Within r²SCAN, HfO₂ in the antipolar Pbca structure, dual-substituted on the cation sublattice with 3.12% Y and 3.12% V (fully relaxed Hf₃₀YVO₆₄ supercell, one special quasi-random structure) (remark: not checked against measurements) is found to have an energy relative to the polar Pca21 phase of -8.4 meV per formula unit.
the aqueous equilibrium [TeO(H3SiO4)(OH)4]⁻ ⇌ [TeO2(H3SiO4)(OH)3]²⁻ + H⁺ (ligand, in any protonation state: silicate) was studied in ωB97M-V/SMD//B3LYP-D4 with 12 explicit outer waters (remark: this method missed its lab check; the method's mean absolute error on like measurements is 1.6 log units), where its pKa at 25 °C equals 6.4 and its standard Gibbs energy of reaction at 25 °C equals 36.5 kJ/mol.
C on Al's site at the threading mixed (a+c) dislocation in AlN in P63mc (Burgers vector 1/3⟨11-23⟩, line along [0001], glide plane (1-100), lowest core structure found, one defect per 10.0 Å of line) was studied in r²SCAN (remark: not checked against measurements), where its transition level above the bulk valence band (+1/-1, at the core) equals 2.94 eV, its transition level above the bulk valence band (+1/0, in the bulk) equals 3.25 eV and its transition level above the bulk valence band (0/-1, in the bulk) equals 3.44 eV.
Within HSE06 on r²SCAN geometries, an O atom (bonded to 1 In, 1 Ga and 2 Zn at 1.89 to 2.20 Å) in amorphous In-Ga-Zn-O (In:Ga:Zn = 2:1:3) (defect-free, melt-quenched sample 5) (remark: such values missed their lab check; a learned potential made the glass) is found to have a quadrupole coupling C_Q of ¹⁷O of 3.53 MHz.
Al on the Zr site neighboring Al on the Zr site (Al_Zr–Al_Zr) in m-ZrO₂ (charge -1, spin 1/2, about C1 symmetry, nucleus: O with 1 Al at 1.84 Å and 2 Zr at 2.19 to 2.23 Å, 2.4 Å from the atom with the most spin) was studied in HSE06 (remark: this charge is never the stable one), where its principal ¹⁷O hyperfine value (smallest in size) equals -11.1 MHz, its principal ¹⁷O hyperfine value (middle in size) equals -11.5 MHz, its principal ¹⁷O hyperfine value (largest in size) equals -99.4 MHz and its core-polarization part of the isotropic ¹⁷O hyperfine coupling equals 24.8 MHz.
Within PBEsol on rescaled r²SCAN geometries, a free-standing (110) slab, 0.83 nm thick, of PtAl₂ in Fm-3m (4-layer slab) is found to have a density of states at the Fermi level of 0.424 states/(eV atom).
An ordered monolayer of the carboxylic acid C3H6O2 (R-COOH → RCOO* + ½ H2, R = ethyl) on clean Ir(111) was studied in rev-vdW-DF2 (remark: not checked against measurements; a thicker slab probably binds a little more strongly; a small difference, which magnifies errors), where its reaction energy per added molecule (on going from 3.93 to 4.49 per nm², negative if favourable) equals -1.6 eV and its reaction energy per added molecule (on going from 4.49 to 5.24 per nm², negative if favourable) equals -0.7 eV.
Within r²SCAN+rVV10, the band of the torsion of OH bonded to Si (mixed with the C-C stretch of CH3 bonded to C; N-Si stretch of SiH2 bonded to N and O; the higher in wavenumber of 2 such; one mode per cell) at the reacting site after the step O-SiMe3* + SiH2(NEt2)2 → O-SiH2(NEt2)* + SiMe3(NEt2) (earlier: SiMe3(NMe2) binds at O-H and loses NMe2 as HNMe2) on α-cristobalite SiO2(101) with 4.9 single silanols per nm² (1.6 nm² cell) (remark: such values missed their lab check in r2SCAN+rVV10; the product may have lower forms) is found to have a harmonic wavenumber of 951 cm-1.
Within PBEsol ΔSCF on HSE06 geometries, an O atom (bonded to 1 H at 0.98 Å, 1 Ga at 1.99 Å and 1 In at 2.20 Å; bonded to the added H; 5.3 Å into the amorphous InGaZn4O7 from the interface) at Al on Zn's site with added H (charge +2; 3.6 Å into the amorphous InGaZn4O7 from the interface) in a stack of a-HfO₂/a-InGaZn₄O₇ stack (remark: atoms' shifts narrowly missed their lab check; one small model of the interface) is found to have a core-level O 1s binding-energy shift (relative to the same atom without the defect) of 2.12 eV, an initial-state part of the O 1s shift (relative to the same atom without the defect) of 1.53 eV and a final-state (screening) part of the O 1s shift (relative to the same atom without the defect) of 0.59 eV.
Within HSE06-D3(BJ)//r²SCAN+rVV10, the ligand transfer F* + Hacac → acac* + HF, which hands acac to a top Sn atom (originally bonded to 5 O and 1 F) on fluorinated rutile SnO2(110), with 9.3 F per nm² (1.29 nm² cell) (remark: not checked against measurements; its electronic state is in doubt; sensitive to the slab's thickness; the product has a lower form) is found to have a reaction energy (from the separated reactants to the separated products) of 0.62 eV.
Within r²SCAN+rVV10//rev-vdW-DF2, the reaction MoCp2Cl2(g) + 6 H2(g) → Mo(s) + 5 C2H4(g) + 2 HCl(g) (remark: this method missed its lab check, putting depositions too far uphill) is found to have an electronic reaction energy of 0.92 eV, a reaction free energy with each gas at 1 bar (200 °C) of 0.53 eV, a reaction free energy with each gas at 1 bar (300 °C) of 0.32 eV and a reaction free energy with each gas at 1 bar (400 °C) of 0.13 eV.
InAlP₂ (P-4m2) with 6.25% of the P sites occupied by Si (1.4×10²¹ cm⁻³) (ordered alloy, neutral dopants in a periodic supercell, undoped r2SCAN lattice parameters, without SOC) was studied in TASK on r²SCAN geometries (remark: not checked against measurements), where its shift of the valence band edge on doping (aligned at the host's cores) equals 0.324 eV, its spectral weight kept by the valence band edge equals 78 %, its share of the valence band edge on Si equals 12 %, its shift of the conduction band edge on doping (aligned at the host's cores) equals 0.055 eV, its spectral weight kept by the conduction band edge equals 99 % and its share of the conduction band edge on Si equals 1.4 %.
F on the O site neighboring N on the O site (F_O–N_O) in cubic Sc₂O₃ (charge -1, C1 symmetry, local vibrational mode: the only one, mainly a stretch of Sc-N) was studied in r²SCAN (remark: its lab check passed, but had no case like this; may lie within the host's longitudinal optical band), where its isotope shift of the harmonic wavenumber (¹⁵N in place of ¹⁴N at the defect's N) equals -13.7 cm-1.
An O atom (bonded to 1 In, 1 Ga and 1 Zn; 3.07 Å from the defect) at an O vacancy (charge 0; the missing O was bonded to 1 In and 2 Zn; nearest metals Zn at 1.6 Å, Zn at 1.6 Å, In at 2.1 Å, Zn at 2.8 Å and In at 3.0 Å) in amorphous In-Ga-Zn oxide (In:Ga:Zn = 1:1:2) was studied in r²SCAN (remark: such values missed their lab check; a learned potential made the glass), where its quadrupole coupling C_Q of ¹⁷O equals 5.07 MHz and its field-gradient asymmetry η equals 0.25.
Silicon on the arsenic sublattice at the Al-core 30° Shockley partial dislocation in AlAs in F-43m (Burgers vector 1/6⟨112⟩, line along ⟨110⟩, glide plane (111), core structure: glide set, with its core atoms paired along the line, one defect per 16.1 Å of line) was studied in r²SCAN (remark: this method missed its lab check in Si), where its binding energy to the dislocation (positive if they attract, charge 0) equals 0.88 eV.
Within RPBE on r²SCAN+rVV10 geometries, Sr single atom + V_S(top) in free-standing 1T-PtS₂ monolayer (remark: the same calculation in r2SCAN+rVV10 missed its lab check) is found to have a binding energy (at its deepest site, against the free atom, positive if bound) of 3.27 eV, an energy relative to the free atom (at the transition state for passing through) of -0.34 eV, an energy relative to an adatom on the pristine sheet (at its deepest site) of -1.36 eV and an energy relative to an adatom on the pristine sheet (at the transition state for passing through) of 1.58 eV.
Within r²SCAN+rVV10, a surface F atom (bonded to Si, and to Zr of the adsorbate; level with the adsorbate-free surface's top heavy atom) beside reacted ZrCl4 (split into Cl3FZr (with F from the slab, on F) and Cl (on Si)) on Si(111), with one F on each top Si atom (coverage 0.87 per nm²) (remark: an idealized termination; other products may be lower) is found to have a bond length F-Si of 1.65 Å and a bond length F-Zr (to the adsorbate) of 2.54 Å.
Interstitial P in zinc-blende InP in F-43m (net spin 0 μB at charge +1 and 1 μB at charge 0) was studied in HSE06 (remark: one vibration describes it poorly; from an extrapolated curve; such barriers missed their lab check, and real ones can be far lower), where its Marcus capture barrier (electron capture at charge +1) equals 0.08 eV.
Within ωB97X-D3(BJ), the activated complex in the gas-phase protolytic reaction between Mo(NH₂)₂Cl₃ and NH₃ that yields Mo(NH₂)₃Cl₂ and HCl (doublet pathway) is found to have a magnitude of the imaginary frequency of 708 cm-1, a total Hirshfeld charge on the first reactant's atoms of -0.07 e and a net spin population on the first reactant's atoms of 0.98.
Within r²SCAN, S on O's site in bixbyite In2O3 in Ia-3 (charge 0, C1 symmetry) is found to have a mean distance from S to 3 In neighbours (for the defect's S) of 2.399 Å and a net spin moment of 0 μB.
Within transition-state theory with Eckart tunneling on ωB97M-V//ωB97X-D3(BJ), the gas-phase ligand exchange Ir(CH2CHCHCH2)Cp + AlCl3 → Ir(CH2CHCHCH2)Cl + AlCpCl2 (remark: not checked against measurements; in ωB97M-V at 300 °C it's limited by the products' separation, so only an upper bound; the pair may be trapped as a complex) is found to have a log10 of the reaction probability per collision (100 °C, high-pressure limit) of -21.1, a log10 of the reaction probability per collision (200 °C, high-pressure limit) of -16.3, a log10 of the reaction probability per collision (300 °C, high-pressure limit) of -13.1 and a log10 of the reaction probability per collision (400 °C, high-pressure limit) of -10.9.
The recoil ejection of AlF3 from the surface of fluorinated α-Al₂O₃(1-102) (terminal F 8.2 nm⁻², bridging F 8.2 nm⁻²) (collective outward surface-normal recoil of 9.952 eV on AlF₃ with its co-shared ligands, 3 Al-O and 4 F-Al substrate bonds, Al 1.57 Å below the highest atom, 1.22 nm² cell, 0 K, one trajectory) was studied in r²SCAN molecular dynamics (remark: may be off, as the trajectory didn't conserve energy well), where its force pulling the AlF3 back (at 159.21 fs) equals 0.52 eV/Å, its force pulling the AlF3 back (at 201.02 fs) equals 0.27 eV/Å and its force pulling the AlF3 back (at 248.85 fs) equals 0.16 eV/Å.
BP (space group F-43m) doped with Si to 1.3×10²¹ cm⁻³ (3.12% substitution of P) (non-SOC calculation, ordered array of neutral impurities, host at its undoped r2SCAN lattice constants) was studied in LAK on r²SCAN geometries (remark: not checked against measurements), where its number of free holes per dopant equals 1.
An O atom (bonded to 2 Ga and 1 Zn; 2.93 Å from the defect) at an O vacancy holding one H (charge +1; as H on metal; the missing O was bonded to 1 Ga and 3 Zn; nearest metals Zn at 2.0 Å, Zn at 2.0 Å, Ga at 2.1 Å, Zn at 2.1 Å and Ga at 3.2 Å) in amorphous Ga-Zn mixed oxide with a molar Ga-to-Zn ratio of 1:1 was studied in LAK on r²SCAN geometries (remark: such values missed their lab check; a learned potential made the glass), where its quadrupole coupling C_Q of ¹⁷O equals 4.23 MHz.